When monoclinic lithium calcium manganese nitride Li5Ca3MnN6 (P21/m) is calculated with the RPA on formation and cohesion (on PBEsol's orbitals), the E_coh (RPA) is 3.53 eV atom⁻¹.
When trigonal sodium tin selenide Na2SnSe2 (P-3m1) is calculated with r²SCAN+rVV10, the net magnetic moment μ is 0.00 μ_B/atom.